We ran PBEsol ΔSCF on r²SCAN+rVV10 geometries on an O atom (in C2H8GaHfO3; bonded to H and Hf; accepting an H bond from O) of the adsorbed product of the step Hf-O-H* + GaMe3 → Hf-O-GaMe2* + CH4 (earlier: HfCl4 binds at O-H and loses Cl as HCl, then H2O replaces the grafted group's Cl with OH, releasing HCl (three times)) on hydroxylated α-cristobalite SiO2(101) (single silanols, 4.9 OH/nm²) (coverage = 0.61/nm2) (remark: its lab check passed, but had no case like this; the product may have lower forms) and found that its O 1s core ionization energy (relative to the vacuum level of the surface with no adsorbate, calibrated using one experimental peak) is 537.77 eV and its binding energy offset of the oxygen 1s photoemission peak from the substrate's own peak is -0.17 eV. When ML MoS2 atop polar ML CuInP2Se6 (2×2 on 1×1, polar layer lattice-matched by strain and polarized toward MoS2, contact on its copper side) is calculated with rev-vdW-DF2 (remark: not checked against measurements), the E_VBM − E_vac (top side) is -5.560 eV and the conduction band edge with respect to the vacuum level above the slab is -4.499 eV.